Simulation summary

Calculations on S at the fcc Cu Σ19(331)[1-10] symmetric tilt grain boundary (on a Cu site at a distance of 1.1 Å from the grain boundary plane, 1 solute atom per 1.11 nm² of boundary) with r2SCAN (remark: this method missed its lab check) yield a dopant or impurity segregation energy, bulk Cu substitutional site as zero (negative if trapped) of -0.46 eV.